First-principles data

| compound | space group | case | theory | remark | result |
|---|---|---|---|---|---|
| alpha-Al2O3 | R-3c | La on Al's site next to La on Al's site, charge +1, spin 1/2, about C1 symmetry, nucleus: O with 4 Al at 1.84 to 1.99 Å, 2.57 Å from the atom with the most spin | HSE | - | isotropic ¹⁷O hyperfine coupling a -3.24 MHz; axial ¹⁷O hyperfine coupling b (A∥ = a + 2b) -4.50 MHz; quadrupole coupling eQVzz/h of ¹⁷O 2.34 MHz; field-gradient asymmetry η 0.59; net spin on the atom (in its Voronoi cell) 0.023 electrons; net s spin on the atom (in its PAW sphere) 0.001 electrons |
| monoclinic hafnium oxide | P21/c | Ba-on-Hf substitution, charge -1, spin 1/2, about C1 symmetry, nucleus: O with 3 Hf at 2.05 to 2.12 Å, 2.66 Å from the atom with the most spin | r2SCAN on HSE06 geometries | this charge is never the stable one; in a test radical the isotropic part was over 25% off the all-electron value | isotropic ¹⁷O hyperfine coupling a -7.92 MHz; axial ¹⁷O hyperfine coupling b (A∥ = a + 2b) -5.05 MHz |